DFT-r2SCAN predicts that Li2HgCl4 (I-42m, No. 121) (at 0.5 GPa) has a unit-cell edge length a of 5.464 Å, a c-axis length of 11.23 Å, a ρ_calc of 3.530 g/cm^3, an average distance from each atom to its closest neighbor of 2.374 Å and a ⟨dNN⟩ (Cl site, 3-fold coordination) of 2.406 Å.
DFT-r2SCAN gives WMoSi2C4 (P3m1, No. 156) (ε_[0001] = -1%, uniaxial) a unit-cell edge length a of 3.110 Å, a c-axis length of 10.92 Å, a ρ_calc of 6.970 g/cm^3, an average distance from each atom to its closest neighbor of 1.916 Å, a minimum distance from C to its nearest neighbors of 1.871 Å and a maximum first-shell bond length around carbon of 2.105 Å.
DFT-r2SCAN gives W2CSi (Pmm2) a unit-cell edge length a of 2.836 Å, a length of lattice vector b of 3.006 Å, a c-axis length of 6.137 Å, a ρ_calc of 12.94 g/cm^3 and an average distance from each atom to its closest neighbor of 2.282 Å.
DFT-r2SCAN predicts that Ru2NiAl3 (P-3m1, No. 164) (at 2.5 GPa) has a unit-cell edge length a of 4.149 Å, a c-axis length of 5.061 Å, a ρ_calc of 7.523 g/cm^3, an average distance from each atom to its closest neighbor of 2.510 Å, a minimum distance from Ru to its nearest neighbors of 2.500 Å and a maximum first-shell bond length around ruthenium of 2.560 Å.
DFT-r2SCAN predicts that TiHg (P4/mmm, No. 123) has a unit-cell edge length a of 2.996 Å, a c-axis length of 4.136 Å, a ρ_calc of 11.11 g/cm^3, an average distance from each atom to its closest neighbor of 2.961 Å and a mean Hg–neighbor distance (12 nearest neighbors) of 2.972 Å. Experimentally, TiHg (P4/mmm) has a = 3.009, c = 4.041 Å (AuCu (L1_0) type).
DFT-HSE06 predicts that Ge3Si7 (R3m, No. 160) has a unit-cell edge length a of 3.894 Å, a c-axis length of 47.67 Å, a ρ_calc of 3.298 g/cm^3, an average distance from each atom to its closest neighbor of 2.366 Å, a minimum distance from Si to its nearest neighbors of 2.347 Å and a maximum first-shell bond length around silicon of 2.407 Å.
DFT-r2SCAN predicts that Co2PtNi (I4/mmm, No. 139) has a unit-cell edge length a of 3.592 Å, a c-axis length of 7.464 Å, a ρ_calc of 12.81 g/cm^3, an average distance from each atom to its closest neighbor of 2.540 Å, a minimum distance from Ni to its nearest neighbors of 2.540 Å and a maximum first-shell bond length around nickel of 2.590 Å.
DFT-HSE06 gives Zn5S4Te (R3m, No. 160) (at 4.5 GPa) a unit-cell edge length a of 3.858 Å, a c-axis length of 47.46 Å, a ρ_calc of 4.745 g/cm^3, an average distance from each atom to its closest neighbor of 2.330 Å, a minimum distance from S to its nearest neighbors of 2.281 Å and a maximum first-shell bond length around sulfur of 2.339 Å.
DFT-r2SCAN gives Cu4ZrS4 (I-42m, No. 121) a unit-cell edge length a of 5.545 Å, a c-axis length of 10.74 Å, a ρ_calc of 4.762 g/cm^3, an average distance from each atom to its closest neighbor of 2.323 Å, a minimum distance from Zr to its nearest neighbors of 2.404 Å and a maximum first-shell bond length around zirconium of 2.404 Å.
DFT-r2SCAN predicts that InAl3P3Bi (P3m1, No. 156) (at 4.5 GPa) has a unit-cell edge length a of 4.000 Å, a c-axis length of 13.28 Å, a ρ_calc of 4.491 g/cm^3, an average distance from each atom to its closest neighbor of 2.403 Å, a minimum distance from Bi to its nearest neighbors of 2.588 Å and a maximum first-shell bond length around bismuth of 2.665 Å.
DFT-r2SCAN predicts that Au3Sn6BiSb2 (C2/m) (+0.75% uniaxial strain along [001]) has a unit-cell edge length a of 7.323 Å, a length of lattice vector b of 12.72 Å, a c-axis length of 7.172 Å, a ρ_calc of 9.299 g/cm^3, an average distance from each atom to its closest neighbor of 2.886 Å and a minimum distance from Sn to its nearest neighbors of 2.810 Å.
r2SCAN+rVV10 gives Pt3TeS2Se3 (Cm, No. 8) a unit-cell edge length a of 12.45 Å, a length of lattice vector b of 3.719 Å, a c-axis length of 8.341 Å, a ρ_calc of 8.811 g/cm^3, an average distance from each atom to its closest neighbor of 2.473 Å and a ∠(a, c) of the conventional cell of 98.40 deg.
DFT-r2SCAN predicts that Zr2NbC2N (P-3m1, No. 164) has a unit-cell edge length a of 3.257 Å, a c-axis length of 7.913 Å, a ρ_calc of 7.158 g/cm^3 and an average distance from each atom to its closest neighbor of 2.285 Å.
r2SCAN+D3(BJ) gives carbon disulfide (R-3c, No. 167) a unit-cell edge length a of 11.98 Å, a c-axis length of 15.16 Å, a ρ_calc of 1.609 g/cm^3, an average distance from each atom to its closest neighbor of 1.551 Å, a minimum distance from S to its nearest neighbors of 1.550 Å and a maximum first-shell bond length around sulfur of 1.552 Å. Experiment gives CS2 (Cmce) a density of 1.554 g/cm³.
DFT-r2SCAN predicts that SnGe2Si7 (R3m, No. 160) has a unit-cell edge length a of 3.958 Å, a c-axis length of 48.56 Å, a ρ_calc of 3.484 g/cm^3 and an average distance from each atom to its closest neighbor of 2.384 Å.
DFT-r2SCAN predicts that HgSnSe (Cmme, No. 67) (at 3 GPa) has a unit-cell edge length a of 5.837 Å, a length of lattice vector b of 5.949 Å, a c-axis length of 8.766 Å, a ρ_calc of 8.691 g/cm^3, an average distance from each atom to its closest neighbor of 2.812 Å and a minimum distance from Hg to its nearest neighbors of 2.918 Å.
DFT-r2SCAN gives HgZnTe2 (P-4m2) (+3% biaxial strain in the (001) plane) a unit-cell edge length a of 4.605 Å, a c-axis length of 6.136 Å, a ρ_calc of 6.651 g/cm^3, an average distance from each atom to its closest neighbor of 2.731 Å, a minimum distance from Hg to its nearest neighbors of 2.845 Å and a maximum first-shell bond length around mercury of 2.845 Å.
DFT-r2SCAN predicts that Sr2Au2ZnSi5 (Amm2) has a unit-cell edge length a of 6.274 Å, a length of lattice vector b of 6.195 Å, a c-axis length of 10.15 Å, a ρ_calc of 6.525 g/cm^3, an average distance from each atom to its closest neighbor of 2.676 Å and a minimum distance from Zn to its nearest neighbors of 2.591 Å.
r2SCAN+rVV10 predicts that SrIn2I4 (C2/m, No. 12) (ε_biax = -2.4% in the (010) plane) has a unit-cell edge length a of 14.88 Å, a length of lattice vector b of 4.838 Å, a c-axis length of 10.11 Å, a ρ_calc of 4.815 g/cm^3, an average distance from each atom to its closest neighbor of 3.204 Å and a minimum distance from I to its nearest neighbors of 3.200 Å.
DFT-r2SCAN predicts that SnGe6Si (P3m1, No. 156) has a unit-cell edge length a of 4.065 Å, a c-axis length of 13.35 Å, a ρ_calc of 5.063 g/cm^3, an average distance from each atom to its closest neighbor of 2.472 Å, a minimum distance from Sn to its nearest neighbors of 2.562 Å and a maximum first-shell bond length around tin of 2.611 Å.
DFT-HSE06 gives K2Li3I5 (C2/m, No. 12) a unit-cell edge length a of 15.64 Å, a length of lattice vector b of 4.576 Å, a c-axis length of 11.10 Å, a ρ_calc of 3.451 g/cm^3, an average distance from each atom to its closest neighbor of 2.949 Å and a ∠(a, c) of the conventional cell of 117.3 deg.
DFT-r2SCAN gives MoN2 (P-6m2) (at 2.5 GPa) a unit-cell edge length a of 2.901 Å, a c-axis length of 3.876 Å, a ρ_calc of 7.288 g/cm^3, an average distance from each atom to its closest neighbor of 1.623 Å, a minimum distance from N to its nearest neighbors of 1.392 Å and a maximum first-shell bond length around nitrogen of 1.392 Å.
DFT-r2SCAN gives Ni2CuAl (I4/mmm, No. 139) a unit-cell edge length a of 3.734 Å, a c-axis length of 6.456 Å, a ρ_calc of 7.673 g/cm^3, an average distance from each atom to its closest neighbor of 2.468 Å, a minimum distance from Al to its nearest neighbors of 2.468 Å and a maximum first-shell bond length around aluminum of 2.640 Å.
DFT-PBEsol gives In2AlGaSe4 (P1, No. 1) a unit-cell edge length a of 6.423 Å, a length of lattice vector b of 6.507 Å, a c-axis length of 6.518 Å, a ρ_calc of 5.162 g/cm^3 and an average distance from each atom to its closest neighbor of 2.542 Å.
DFT-r2SCAN gives Cs2NaWF6 (Fm-3m, No. 225) a unit-cell edge length a of 8.815 Å, a ρ_calc of 5.688 g/cm^3 and an average distance from each atom to its closest neighbor of 2.305 Å.
DFT-r2SCAN predicts that TiVMo2O6 (R3) (+2.4% biaxial strain in the (0001) plane) has a unit-cell edge length a of 5.143 Å.
DFT-HSE06 gives Zn5S2SeTe2 (Cm, No. 8) (ε_biax = -1% in the (001) plane) a unit-cell edge length a of 13.41 Å, a length of lattice vector b of 4.043 Å, a c-axis length of 9.991 Å, a ρ_calc of 5.084 g/cm^3, an average distance from each atom to its closest neighbor of 2.418 Å and a minimum distance from Zn to its nearest neighbors of 2.333 Å.
DFT-r2SCAN predicts that YBi3O4Se2 (Amm2, No. 38) has a unit-cell edge length a of 5.473 Å, a length of lattice vector b of 5.473 Å, a c-axis length of 12.24 Å, a ρ_calc of 8.495 g/cm^3, an average distance from each atom to its closest neighbor of 2.464 Å and a minimum distance from Se to its nearest neighbors of 3.190 Å.
DFT-r2SCAN predicts that NaBiHf2O6 (R3, No. 146) (ε_[11-20] = +2%, uniaxial) has a unit-cell edge length a of 5.703 Å, a c-axis length of 14.23 Å, a ρ_calc of 8.408 g/cm^3, an average distance from each atom to its closest neighbor of 2.112 Å, a minimum distance from Na to its nearest neighbors of 2.483 Å and a maximum first-shell bond length around sodium of 2.619 Å.
DFT-HSE06 predicts that antifluorite dipotassium oxide (Fm-3m, No. 225) has a unit-cell edge length a of 6.408 Å, a ρ_calc of 2.378 g/cm^3, an average distance from each atom to its closest neighbor of 2.775 Å and a mean K–neighbor distance (4 nearest neighbors) of 2.775 Å. Measurements on K2O (Fm-3m) find a = 6.436 Å (anti-fluorite, 298 K) and a density of 2.32 g/cm³ (cubic, 298 K).
DFT-r2SCAN predicts that MgZnO2 (C2/m, No. 12) has a unit-cell edge length a of 9.946 Å, a length of lattice vector b of 2.999 Å, a c-axis length of 5.183 Å, a ρ_calc of 5.311 g/cm^3, an average distance from each atom to its closest neighbor of 2.107 Å and a ∠(a, c) of the conventional cell of 100.1 deg.
DFT-r2SCAN predicts that CaNiGeSi2 (I4mm, No. 107) has a unit-cell edge length a of 4.107 Å, a c-axis length of 9.831 Å, a ρ_calc of 4.557 g/cm^3 and an average distance from each atom to its closest neighbor of 2.438 Å.